Calculated properties

MoAs2 in C2/m by r²SCAN -> bulk modulus 150 GPa
TaTiMo10 in C2/m by HSE03 -> atomic volume 16 Å³ per atom
Sr4AsSbBr2 in P2/m by r²SCAN -> crystallographic density Dx 4.172 g/cc, mean nearest-neighbor separation 3.188 Å, lattice parameter a 7.902 Å, b 4.672 Å, cell parameter along the c axis 8.114 Å, cell angle beta (conventional cell) 110.1 °
SrZnInCd2 in C2 by GGA-PBEsol -> atomic volume 24 Å³ per atom
BaHBrCl in Pm, -1% isotropic strain within the (001) plane by r²SCAN -> softest optical mode frequency at q = 0 (negative if unstable) 47.19 cm^-1, orientationally averaged electronic relative permittivity εr,∞ 3.007, static refractive index n(0) averaged over directions 1.734
ZnGa2Se2S2 in C2 by r²SCAN -> direction-averaged hole mass mh (harmonic mean) 0.440 m_0, highest Gamma-point phonon wavenumber of the calculated cell 340.1 cm^-1, ZnGa2Se4–ZnGa2S4 mixing energy (I-42m endmembers as reference) 4.266 meV atom⁻¹
Ca2Zr3O8 in C2/m by SevenNet-0 (machine-learned potential) -> softest optical mode frequency at q = 0 (negative if unstable) 100.8 cm^-1
B2 RuHf by LDA -> computed band gap 0.0 eV
pyrite-type SiN2, [111] axis strained uniaxially by +1% by GFN1-xTB (tight binding) -> computed minimum direct band gap 6.940 eV
BAl3P3As in P3m1 by r²SCAN (remark: doubtful) -> orientationally averaged electronic relative permittivity εr,∞ 8.386, static refractive index n(0) averaged over directions 2.896
AgInGeTeS3 in P1 by GGA-PBEsol -> E_form -0.3 eV/atom
BaBeSnO4 in Cm by r²SCAN -> electron band mass 0.47 m_0
Sb4SSe5 in C2/m by r²SCAN -> E_form -0.2 eV/atom
Sr2P2O7 in C2/m by HSE -> computed minimum direct band gap 7.021 eV
W3VC2Si2 in P3m1, on the lattice of W3TiC2Si2 by r²SCAN -> mean density of states in a window of roughly ±0.2 eV centred on EF 0.512 states/eV per atom
Pt2Br5ClI2 in Cm by rVV10 -> computed band gap 0.3 eV